Computed values

Compound	Space group	System	Functional	Remark	Result
free pair of neutral xenon and lead atoms	-	lowest electronic state found, spin-unrestricted	scalar-relativistic PBE0	unlike r2SCAN's	twice the total spin projection (2S_z) at 0.6 Å 2; twice the total spin projection (2S_z) at 0.7 Å 2
zinc blende aluminium arsenide	F-43m	point defect Sb_Al, charge +2, no free-carrier scattering	PBEsol (partly with r²SCAN force constants) + T-matrix and Boltzmann transport	the same calculation in r2SCAN missed its lab check on dopants that give free carriers; the defect's scattering is probably a little low; from a small supercell, whose images affect the defect strongly	defect density required to reduce the lattice thermal conductivity by 10% at 300 K 4.4e+18 per cm³; defect density required to reduce the lattice thermal conductivity by 50% at 300 K 6.3e+19 per cm³
Ba-substituted polar orthorhombic Hf0.5Zr0.5O2 with Ba on 3.12% of cation sites and 1.56% of the O sites vacant to compensate it	-	(001) film at 0% biaxial strain, one quasi-random Zr16Hf15BaO63 cell	DFT (PBEsol)	not checked against measurements	computed bandgap (counting any defect levels) 3.79 eV
iridium monosilicide	Pnma	point defect Si_i	PBEsol + transition-state theory with r²SCAN vibrations	the same calculation in r2SCAN missed its lab check on diffusion in compounds; the perfect crystal would probably distort at 0 K; the crystal distorts easily, so it may depend on the cell	log₁₀ of the defect's own diffusivity parallel to c (cm²/s, not multiplied by defect concentration) at 300 °C -6.7
free pair of neutral boron and iodine atoms	-	lowest electronic state found, head-on collision, by centre-of-mass energy	scalar-relativistic Hartree-Fock	not checked against measurements	minimum interatomic separation R_min in a collision at 1000 eV 0.4116 Å; minimum interatomic separation R_min in a collision at 3000 eV 0.258 Å
polar orthorhombic (space group No. 29) Hf0.5Zr0.5O2 co-substituted with Y (6.25% of cation sites) and Ge (3.12% of cation sites) plus compensating O-site vacancies (1.56% of O sites)	-	stress-free, one quasi-random Zr15Hf14Y2GeO63 cell, uniform polarization reversal through the tetragonal structure	DFT (r2SCAN)	not checked against measurements	polarization reversal barrier 42.1 meV per formula unit; energy of the switched state referenced to the as-built state, dopants staying on the same sites 25.3 meV per formula unit; ferroelectric polarization P_s along c, half of the total reversal 2P_s 43.6 μC cm⁻²
gas-phase reaction InMe2Ph → InMe2 + Ph	-	-	a collision-limit estimate on r²SCAN-D4//PBE0-D3(BJ)	not checked against measurements	upper bound on log10(k∞/s⁻¹) at 200 °C -11.6; upper bound on log10(k∞/s⁻¹) at 300 °C -6.2; upper bound on log10(k∞/s⁻¹) at 400 °C -2.4
α-cristobalite SiO2 (101) with silanol number α_OH = 4.9 nm⁻² (single silanols)	-	O atom (in C9H17N2O3Zr; bonded to C and O; accepting an H bond from O) of the adsorbed product of the step O-Zr(C5H5)(NMe2)2* + O3 → O-Zr(C5H5)(NMe2)(NMeCH2-OOOH)* (earlier: ZrCp(NMe2)3 binds at O-H and loses NMe2 as HNMe2), coverage 0.61 per nm²	r²SCAN ΔSCF on r²SCAN+rVV10 geometries	not checked against measurements; the product may have lower forms	initial-state component of the O 1s binding-energy shift with respect to O bonded to one other O in the free O3 molecule -0.66 eV